First-principles data

Nb, (111) thin film, ~11 Å thick / TASK / work function Φ: 3.78 eV